DFT results

[r2SCAN+U+rVV10] monoclinic K2MoBr5Cl in C2: ⟨V_Bader⟩(K) = 22.7 Å³, ⟨V_Bader⟩(Mo) = 13.3 Å³, ⟨V_Bader⟩(Br) = 36.0 Å³, ⟨V_Bader⟩(Cl) = 31.8 Å³
[r2SCAN meta-GGA] Ti6AlGe in P-6m2: ⟨V_Bader⟩(Ti) = 14.1 Å³, ⟨V_Bader⟩(Al) = 21.6 Å³, ⟨V_Bader⟩(Ge) = 23.8 Å³